r2SCAN gives CuAu<sub>2</sub>Te<sub>4</sub> in C2/m an incompressibility of 73 GPa.
r2SCAN gives beta-RbCuC<sub>2</sub> a d<sub>NN</sub>(C–C) of 1.25 Å, a first-neighbor distance r(Cu–C) of 1.83 Å and a first-neighbor distance r(Rb–C) of 3.24 Å.
r2SCAN gives RhIn<sub>3</sub> in Cmcm an ε″ (interband, 0.5 eV) of 41, an ε″ (interband, 0.75 eV) of 47, an ε″ (interband, 1 eV) of 36, an ε″ (interband, 1.25 eV) of 29, an ε″ (interband, 1.5 eV) of 31 and an ε″ (interband, 2 eV) of 21.
r2SCAN gives BaSrAuIn in Amm2 a rigidity modulus of 10.4 GPa, an E-modulus of 27.4 GPa, a Poisson ratio of 0.32, a mass density of 6.28 g cm⁻³, a hydrostatic bulk modulus of 24.9 GPa and a Ranganathan–Ostoja-Starzewski anisotropy index of 0.58.
r²SCAN+U gives Ba5Y8Mn4O21 in I4/m a bulk-to-shear modulus ratio of 2.04, a speed of sound (longitudinal) of 5.91 km/s, a transverse wave speed c<sub>T</sub> of 3.22 km/s, an average acoustic velocity of 3.59 km/s, a θ<sub>D</sub> of 437 K and a minimal lattice thermal conductivity (k<sub>min</sub>) of 1.2 W/mK.
r2SCAN predicts that Ca<sub>3</sub>Zn<sub>3</sub>Al in C2/m has an ε″ (interband, 3 eV) of 5.8 and an ε″ (interband, 5 eV) of 4.2.
r2SCAN gives europium iron arsenide in I4/mmm an occupied As 4s band center relative to the Fermi level of -11.70 eV, a n(As 4p) per atom summed over filled states of 3.9 and an occupied As 4p band center relative to the Fermi level of -3.70 eV.
r²SCAN+U predicts that orthorhombic neodymium manganite (remark: 4f levels left out; 4f moments left out) has a pressure coefficient of the band gap dE_g/dP of -57.9 meV/GPa, a calculated derivative of the band gap with respect to ln V of 8.50 eV, a calculated a<sub>V</sub> (lowest direct gap) of 8.09 eV, a d ln μ/d ln V of the magnetic moment μ of 0.15 and a hydrostatic bulk modulus of 147 GPa.
r2SCAN predicts that Sn-119 Mossbauer data on Sc<sub>4</sub>SnC<sub>2</sub>Sb in P-6m2 has a δ<sub>IS</sub> (Sn, rel. to CaSnO<sub>3</sub> or SnO<sub>2</sub>) of 2.22 mm/s, an electric quadrupole splitting at the tin nucleus of 3.07 mm/s, an electric field gradient V<sub>zz</sub> at Sn of -37.0 ×10²¹ V/m² and a Sn quadrupolar asymmetry parameter η<sub>Q</sub> of 0.00.
r2SCAN predicts that Y<sub>5</sub>Rh<sub>2</sub>Ag in I4/mcm has a colour parameter L* of 78, an a* of 1, a CIELAB yellow-blue coordinate b* of 4 and a CIELAB chroma of 4.
r²SCAN+rVV10 gives Sr<sub>2</sub>BiInSe<sub>5</sub> in Cmc2<sub>1</sub> a mean Bader charge on strontium atoms of 1.54 e, a mean Bader charge on bismuth atoms of 1.14 e, a mean Bader charge on indium atoms of 1.08 e and a mean Bader charge on selenium atoms of -1.06 e.
r²SCAN+rVV10 gives Ba<sub>10</sub>N<sub>5</sub>AtBr<sub>4</sub> in R-3m a hull distance of 7 meV atom⁻¹, a mass density of 5.56 g cm⁻³ and a formation energy with SOC of -1.422 eV per atom.